Simulation summary

Crystal & Space group & Case & Functional & Remark & Result \\
\hline
otherwise H-passivated (110) surface of Si & - & band of the symmetric Ge-H stretch of GeH3 bonded to Si (one mode per cell) at the reacting site after the step GeH4(g) → GeH3* + H* (at two bonded surface atoms (bare Si and bare Si)), A$_{cell}$ = 1.3 nm² & r2SCAN+rVV10 & the product may have lower forms & harmonic vibrational wavenumber ν̃ 2113 cm⁻¹; anharmonic vibrational frequency in the Morse approximation 2036 cm⁻¹; harmonic wavenumber after deuteration (H → D) 1499 cm⁻¹ \\
hydroxylated α-cristobalite SiO$_2$(101) (single silanols, 4.9 OH/nm²) & - & loss peak (mostly the O-H stretch of OH bonded to Si) in the infrared difference spectrum (after less before, reacting groups only, field normal to the surface, 20 cm-1 line width) of the step O-SiH3* + H2O → O-SiH2(OH)* + H2 (earlier: SiH3(NiPr2) binds at O-H and loses NiPr2 as HNiPr2), A$_{cell}$ = 1.6 nm² & r2SCAN+rVV10 & such values missed their lab check in r2SCAN+rVV10; the product may have lower forms & harmonic vibrational wavenumber ν̃ 3764 cm⁻¹ \\
beta-silicon nitride & - & C in an interstitial position, charge +2, Cs symmetry, local vibrational mode: the highest of 2, an asymmetric N-C-N stretch & r2SCAN & the structure may be metastable in r2SCAN & ω$_{harm}$ 1260 cm⁻¹; harmonic frequency with ¹³C substituted for ¹²C at the defect C atom 1233 cm⁻¹ \\
4H-silicon carbide & - & O in an interstitial position complexed with a native C interstitial, 4H polytype, charge +1, Cs symmetry, local vibrational mode: the highest of 4, mainly a stretch of C-C & PBEsol at r2SCAN's lattice & - & ω$_{harm}$ 1426 cm⁻¹ \\
monoclinic HfO2 & P21/c & C on O's site next to interstitial H, charge -1, at a 4-fold site of O, C1 symmetry, local vibrational mode: the highest of 2, mainly a stretch of C-H & RPBE at r2SCAN's lattice & - & ω$_{harm}$ 2866 cm⁻¹ \\
alpha-alumina & - & substitutional Mg on the Al site complexed with substitutional C on the O site, charge +1, C1 symmetry, local vibrational mode: the only one & HSE06 at r2SCAN's lattice & its lab check passed, but had no case like this; may lie within the host's longitudinal optical band & ω$_{harm}$ 941 cm⁻¹ \\
monoclinic HZO (HfZrO$_4$) & Pc & native O interstitial complexed with substitutional Ta on the Hf site, polar orthorhombic phase, Hf and Zr in alternate (001) planes, charge +1, at a 3-fold site of O, C1 symmetry, local vibrational mode: the only one, mainly a stretch of O-O & PBEsol at r2SCAN's lattice & its lab check passed, but had no case like this & ω$_{harm}$ 917 cm⁻¹ \\